Simulation summary

Calculations on HfS2 (P-3m1) with P on 2.08% of the S sites (6.2×10²⁰ cm⁻³) (bulk layered crystal, periodic array of neutral dopants, at the undoped r2SCAN+rVV10 lattice, no spin-orbit coupling) with TASK on r²SCAN+rVV10 geometries (remark: not checked against measurements) yield a total moment μ_tot per dopant of 1 μB, a P local moment of 0.35 μB and a local magnetic moment on the neighbors of P of 0.01 μB. With DFT (r2SCAN), we obtain for a nearest-neighbor Al_Hf–Cu_i pair in monoclinic HfO2 [P21/c] (charge state 0) (remark: such values missed their lab check) an initial-state O 1s BE shift vs. pristine bulk (one atom, 3.0 Å from defect center) of 0.48 eV, an initial-state O 1s BE shift vs. pristine bulk (one atom, 3.1 Å from defect center) of 0.40 eV, an initial-state O 1s BE shift vs. pristine bulk (one atom, 3.8 Å from defect center) of -0.04 eV and an initial-state O 1s BE shift vs. pristine bulk (one atom, 5.9 Å from defect center) of -0.16 eV. Calculations on a near-interface O interstitial at Al2O3 on Al0.25Ga0.75N(0001) (0.5 Å into the Al0.25Ga0.75N from interface 1, the Ga face, (0001), of Al0.25Ga0.75N against Al2O3, bonded to 1 Al + 3 Ga at charge +2, bonded to 1 Al + 2 Ga at charge -2, Fermi level at the VBM of Al0.25Ga0.75N, against O2 molecules) with DFT (r2SCAN) (remark: one site in one model; includes a wider rearrangement of the stack; its depth differs with its charge; not checked against measurements) yield a formation energy of the defect with charge q = -1 of 3.01 eV. With r²SCAN with semicore states, we obtain for an O atom (bonded to 2 In and 1 Zn at 1.96 to 2.14 Å) in amorphous In-Zn mixed oxide with a molar In-to-Zn ratio of 1:5 (quenched structure 3, no defects) (remark: such values missed their lab check; a learned potential made the glass) a C_Q (e²qQ/h) of ¹⁷O of 5.37 MHz. Calculations on a Cl atom (bonded to In) of intact adsorbed InCl3 on Ir(111) slab with a p(2×2) array of O adatoms in threefold fcc positions (¼ monolayer) (at a coverage of 0.98/nm²) with r²SCAN+rVV10 (remark: partly dissociated, with a bond stretched by over 18%) yield a r(Cl-In) of 2.30 Å and a perpendicular height above the outermost heavy atom of the adsorbate-free substrate of 3.2 Å. Calculations on the reaction Rh(cod)(Cp)* → Rh(cod)* + (Cp)* on Rh(211) precovered with 11.2 H per nm² (1.78 nm² cell, cod: 1,5-cyclooctadiene) with rev-vdW-DF2 (remark: this method missed its lab check on clean surfaces' barriers; an adsorbate's ring lies on the surface, and has nearly left its metal; the barrier may be too high, as the path starts above the reactants' lowest state) yield an activation energy (E_a) relative to the adsorbed reactant state of 0.85 eV. Calculations on the reaction O-H* + WF6 → O-WF5* + HF (first ligand exchange) on hydroxylated monoclinic-phase ZrO2(001) at 7.5 bridging OH per nm² (1.07 nm² supercell) with transition-state theory on rev-vdW-DF2//r²SCAN+rVV10 (remark: r2SCAN+rVV10 missed its lab check on barriers) yield a log10 of the rate constant (s⁻¹) for reaction from the adsorbed state at 400 °C of 6.6. Calculations on the band of the O-H stretch of hydrogen-bonded OH bonded to Si (the lower in wavenumber of 2 such; one mode per cell) at the reacting site after the step (O)2Hf(NEtMe)2* + H2O → (O)2Hf(NEtMe)(OH)* + HNEtMe (earlier: Hf(NEtMe)4 binds at O-H and loses NEtMe as HNEtMe, then the grafted group loses NEtMe as HNEtMe to another O-H) on amorphous SiO2 with 4.1 OH per nm² (1.5 nm² cell) with r²SCAN+rVV10 (remark: such values missed their lab check in r2SCAN+rVV10; one small patch, and a learned potential made the glass; the product may have lower forms) yield a harmonic normal-mode frequency of 3327 1/cm and a harmonic frequency ω of the deuterated analog (D for H) of 2427 1/cm. With RPBE, we obtain for a near-interface O vacancy in polar-face SiO2/4H-SiC interface model 3 (1.9 Å into the amorphous SiO2 from interface 1, the Si face, (0001), of 4H-SiC against SiO2, total charge 0, reaction: Si-Si + H2 → Si-H + H-Si) (remark: one path at one site in one model; the reactants have a lower arrangement; not checked against measurements) an E_IS − E(site⁰) − E(H2, gas) of 0.32 eV. With DFT (r2SCAN), we obtain for a Si vacancy near the SiO2/Si(111) interface (8.0 Å deep on the Si side of interface 1, 4 Si bonds at the site) (remark: one site in one model; the same calculation in HSE06 missed its lab check) a (0/-2) charge transition level above the Si VBM of 0.62 eV. Calculations on the etch step CCl4(g) → CCl3 (on 1 Si) + Cl (on 1 Si), where the CCl3 is held only through its Cl, with no bond from its C to the surface (CCl4 breaking its C-Cl bond) on bare 4H-SiC(11-20) surface (1.07 nm² surface cell) with rev-vdW-DF2//r²SCAN+rVV10 (remark: not checked against measurements; a far lower form of the product probably exists) yield a reverse activation barrier, E_a,rev of 0.00 eV. Calculations on the elementary step SiHCl3* → SiCl3* + H* on the Si termination of NbSi2(10-12) at 5.2 nm⁻² I precoverage (surface cell area 1.53 nm²) with r²SCAN+rVV10//rev-vdW-DF2 (remark: the same calculation in rev-vdW-DF2 missed its lab check on clean surfaces' barriers; the clean surface's value is doubtful; it binds differently on the clean surface) yield a change in transition-state energy from the clean surface, with both energies relative to the gas of 0.72 eV. Calculations on a Zn atom (with a share of the trapped electrons; neighbours O at 1.97, 2.06 and 2.17 Å; nearest metal Zn at 2.51 Å; 3.75 Å from the defect) at interstitial H (charge -1; as a hydroxyl; nearest metals Zn at 2.3 Å, Zn at 2.3 Å, Zn at 2.6 Å, Zn at 2.7 Å and In at 2.8 Å) in amorphous In-Ga-Zn oxide (In:Ga:Zn = 1:3:6) with DFT (r2SCAN) (remark: not checked against measurements; a learned potential made the glass; metals trap two of the electrons, and in HSE06 such forms are almost never as stable as charge +1; without the cell's charged background, about 0.2 eV higher per unit of positive charge; with the core hole its sign may differ) yield an initial-state ΔBE(Zn 1s) vs. the Zn mean in the defect-free film of 1.07 eV and an initial-state Zn 1s core-level binding energy shift relative to the same atom in the defect-free structure of 0.91 eV. Calculations on interstitial V at the 90° Shockley partial in Si [Fd-3m] (Burgers vector 1/6⟨112⟩, line along ⟨110⟩, glide plane (111), core structure: glide set, with the single-period reconstruction, one defect per 15.4 Å of line) with DFT (r2SCAN) (remark: this method missed its lab check; the clean core has a lower form, which was corrected for) yield a binding energy to the dislocation in charge state +1 (positive = attractive) of 0.26 eV, a binding energy to the dislocation in charge state +2 (positive = attractive) of 0.18 eV and a binding energy to the dislocation in charge state 0 (positive = attractive) of 0.57 eV. With LAK on r²SCAN geometries, we obtain for an O atom (bonded to 3 In at 2.08 to 2.18 Å) in amorphous In-Ga-Zn-O (In:Ga:Zn = 3:1:1) (quenched structure 7, no defects) (remark: such values missed their lab check; a learned potential made the glass) a C_Q (e²qQ/h) of ¹⁷O of 4.43 MHz. Calculations on the reactant complex (RC) of the protolysis SiHCl(OH)2(g) + H2O(g) → SiH(OH)3(g) + HCl(g) (S = 0) with PW6B95-D3(BJ)//ωB97X-D3(BJ) (remark: not checked against measurements) yield an enthalpy minus the summed enthalpies of the isolated reactants, all at 298 K of -25.8 kJ mol⁻¹. Calculations on acid hydrolysis of the Si–N bond of SiF2-NH in the SiF2NH(SiH2NH)3 ring (silicon nitride cluster model) with H3O⁺ in aqueous solution (3 added explicit waters, c(etchant) = 1 mol/L, along the associative path) with LC-ωPBE-D3(BJ)/SMD//B3LYP-D4 (remark: this method missed its lab check) yield a complexation free energy at 25 °C (reactant complex minus separated reactants) of 31.2 kJ mol⁻¹, an activation free energy from the separated reactants to the first transition state (Si–O bond formation) at 25 °C of 53.7 kJ mol⁻¹, a Gibbs energy change from the separated reactants to the first intermediate (adduct) at 25 °C of 15.9 kJ mol⁻¹, a G(INT2, adduct) − G(separated reactants) at 25 °C of 7.1 kJ mol⁻¹, a Gibbs free energy change from the isolated reactants to transition state 3 (silicon–nitrogen bond scission) at 25 °C of 27.1 kJ mol⁻¹ and a product-complex free energy at 25 °C, referenced to the free reactants of -49.1 kJ mol⁻¹. With r²SCAN with half a core hole, we obtain for an O atom (neighbours Ga at 1.92 Å (which has 4 O), Zn at 1.94 Å (4 O), Ga at 1.98 Å (5 O), In at 2.63 Å (5 O); 3.35 Å from the defect) at an O vacancy (charge 0; the missing O was bonded to 2 In and 1 Ga; nearest metals Ga at 1.4 Å, In at 1.8 Å, In at 2.3 Å, Zn at 2.7 Å and Zn at 3.4 Å) in amorphous In-Ga-Zn-O (In:Ga:Zn = 4:2:3) (smeared by 1 eV, energy axis anchored to the peak position measured for ZnO) (remark: such values missed their lab check; a learned potential made the glass) an oxygen K-edge XAS onset (0.25 Mb cross-section threshold) of 532.10 eV, a centroid energy of the O K-edge absorption spectrum between 528 and 548 eV of 538.88 eV, an O K-edge XANES peak energy (peak 1 of 2) of 534.9 eV and an E_peak (O K-edge XAS, 2nd of 2 peaks) of 538.4 eV. With DD-RSH-CAM, we obtain for the Se_N defect in YAl3N4 [Cm] (alloy with ordered site occupancy, 2a crystallographic site with 4 adjacent aluminum atoms, 2.02 Å away on average) a nearest-neighbour distance d_NN of Se (neighbour: Al), charge +1 of 2.42 Å, a distance of the Se atom from the lattice site, charge +1 of 0.12 Å, a nearest-neighbour distance d_NN of Se (neighbour: Al), charge 0 of 2.54 Å and a distance of the Se atom from the lattice site, charge 0 of 0.13 Å. Calculations on a CuInP2S6-type monolayer of CuScP2Se6 (homogeneous switching at fixed cell) with HSE06 on r²SCAN+rVV10 geometries (remark: not checked against measurements; not at this method's own saddle) yield an E_b for polarization reversal of 40.52 meV per 10-atom cell. Calculations on vacancy-assisted La migration in IrAl [Pm-3m] (substitutional on the Ir site, paired with V_Ir) with optB86b-vdW on r²SCAN geometries (remark: the same calculation in r2SCAN missed its lab check; may not be converged with the cell's size; an upper bound) yield an activation energy of diffusion at a fixed vacancy concentration of 2.86 eV. Calculations on an O atom (neighbours Zn at 1.92 Å (which has 4 O), In at 2.07 Å (4 O), In at 2.12 Å (6 O), Zn at 2.16 Å (3 O); 2.67 Å from the defect) at an O vacancy with one H 2.2 Å away (charge -1; as H on metal; the missing O was bonded to 1 In, 1 Ga and 2 Zn; the metals nearest to the vacant site are Ga at 1.7 Å, Zn at 1.8 Å, Zn at 2.3 Å, In at 2.4 Å and Zn at 2.9 Å) in a-InGaZnO4 (cooling rate 3 K/ps) with r²SCAN ΔSCF (remark: not checked against measurements; a learned potential made the glass; metals trap two of the electrons, and in HSE06 such forms are almost never as stable as charge +1; without the cell's charged background, about 0.2 eV higher per unit of positive charge) yield an O 1s core-level shift (CLS) from the mean O binding energy in the pristine film of -0.08 eV. With hybrid DFT (HSE06), we obtain for a nearest-neighbor La_Zr–N_O pair in HfZrO4 [Pc] (polar orthorhombic phase, alternating Hf/Zr (001) layers, charge state +1, S = 1/2, O site coordinated by 2 Hf and 2 Zr (average distance 2.19 Å), approximately C1 symmetry) a combined contribution of all hafnium atoms to the net spin magnetisation of 0.00 electrons, a combined contribution of all lanthanum atoms to the net spin magnetisation of 0.00 electrons, a combined contribution of all nitrogen atoms to the net spin magnetisation of 0.67 electrons, a combined contribution of all oxygen atoms to the net spin magnetisation of 0.34 electrons and a combined contribution of all zirconium atoms to the net spin magnetisation of 0.00 electrons. Calculations on the gas-phase ion-pair formation e⁻ + Co(CO)2(NO)(PMe3) → Co(CO)(NO)(PMe3)⁻ + CO⁺ + e⁻ with r²SCAN-D4//ωB97X-D3(BJ) (remark: not checked against measurements) yield a thermochemical threshold E_th(0 K) of 14.85 eV. Calculations on a neutral S atom on Si's site in H/Si(001)-(2×1) with ε∥ = −1.5% (2.29 nm² surface cell) with HSE06-D3(BJ)//r²SCAN+rVV10 (remark: r2SCAN+rVV10 missed its lab check; includes a rearrangement of the surface) yield an E_seg, 9th → 1st (outermost) layer (negative if favorable) of -0.88 eV and an energy change on moving the atom from the ninth to the third layer, beneath a dimer row of -0.65 eV. With ωB97M-V//ωB97X-D3(BJ), we obtain for gaseous Zr(NMe2)2(O2CH) (name: bis(dimethylamido)(formato)zirconium) (remark: not checked against measurements) an adiabatic electron affinity of 0.24 eV. With r²SCAN+rVV10//rev-vdW-DF2, we obtain for H2 adsorbed on Al/Co-terminated CoAl(110) precovered with 3.3 N(CH3)2 per nm² (0.91 nm² cell) (remark: the same calculation in rev-vdW-DF2 missed its lab check on clean surfaces; the slab's lower magnetic state isn't used) a chemisorption or physisorption energy (negative if bound) of -0.08 eV. With r²SCAN+rVV10, we obtain for planar-constrained hexagonal h-GaN with 4.17% of the cations replaced by Li and 4.17% by Nb (stress-free, Ga44Li2Nb2N48 SQS supercell, one configuration) (remark: not checked against measurements) an energy referenced to the wurtzite polymorph of 382.7 meV per formula unit. Calculations on Al(CH3O)(CH3)(ads) → Al(CH3O)(ads) + CH3(ads) on Al-terminated ZrAl3-type ZrAl3(110) with r²SCAN+rVV10//rev-vdW-DF2 (remark: this method puts whole depositions too far uphill) yield a surface reaction energy ΔE, each adsorbate in its own cell of 0.82 eV. Calculations on Sn on In's site next to a vacancy of In in CuAu-I ordered InGaAs2 [P-4m2] (an ordered alloy, in its lowest form at each charge) with DFT (r2SCAN) (remark: one charge would lose its carrier to a band; not checked against measurements) yield a (2-/-) defect level above the top of the valence band of 0.32 eV, a dε(-1/-2)/dP, referenced to the VBM of 4 meV/GPa and a pressure coefficient of the energy separation from the (-1/-2) level up to the CBM of 92 meV/GPa. With r²SCAN+rVV10, we obtain for a two-layer HfSSe on HfS2 heterostructure in the AbC AcB stacking, with Se-Hf-S sequence from the bottom in the top layer (stacking sequence read from the bottom up, capital letters denote anions, lattice-matched by strain) (remark: not checked against measurements) a valence-band maximum (VBM) at Γ vs. vacuum above the slab of -6.036 eV, a wavefunction weight on layer 1 from the bottom at the valence band edge E_v of 0.00 %, a wavefunction weight on layer 2 from the bottom at the valence band edge E_v of 100 %, a conduction band edge at M with respect to the vacuum level above the slab of -5.008 eV, a CBM weight on layer 1 from the bottom of 4 % and a CBM weight on layer 2 from the bottom of 96 %. With RPBE, we obtain for a P adatom on Al(111) (remark: not checked against measurements) an energy of adsorption from the free atom (negative for stable adsorption) of -4.088 eV.